## FeNi3Al4 (space group P4/mmm)
EAM (force field) results
remark: without LO-TO splitting
top zone-centre optical mode: 282 1/cm

## ordered GaP0.75As0.25 (space group P3m1, #156), -0.5% biaxial strain in the (11-20) plane
DFT-PBEsol results
remark: without LO-TO splitting
top zone-centre optical mode: 378 1/cm

## Rh2SrZn (space group R-3m, #166)
DFT-r2SCAN results
remark: without LO-TO splitting
top zone-centre optical mode: 237 1/cm

## C2Cr2Sr (space group I4/mmm, #139), -0.5% biaxial strain in the (001) plane
DFT-PBEsol results
remark: without LO-TO splitting
top zone-centre optical mode: 625 1/cm

## AgHgSbO4 (space group I-4)
DFT-r2SCAN results
remark: without LO-TO splitting
top zone-centre optical mode: 688 1/cm

## CuNiZr4 (space group I422, #97)
EAM (force field) results
remark: without LO-TO splitting
top zone-centre optical mode: 263 1/cm

## AuPtZn (space group I4mm, #107)
PET-OMat-S (machine-learned potential) results
remark: without LO-TO splitting
top zone-centre optical mode: 189 1/cm

## ordered Cd0.625Hg0.375S (space group P3m1, #156)
DFT-PBEsol results
remark: without LO-TO splitting
top zone-centre optical mode: 292 1/cm

## CuGaMg2S4 (space group I-4, #82)
DFT-r2SCAN results
remark: without LO-TO splitting
top zone-centre optical mode: 361 1/cm

## Cs2N2Te (space group R-3m, #166)
DFT-r2SCAN results
remark: without LO-TO splitting
top zone-centre optical mode: 2361 1/cm

## PdAuAgIn2 (space group P3m1)
DFT-r2SCAN results
remark: without LO-TO splitting
top zone-centre optical mode: 171 1/cm

## AlIrLa (space group P-62m, #189)
SevenNet-0 (machine-learned potential) results
remark: without LO-TO splitting
top zone-centre optical mode: 289 1/cm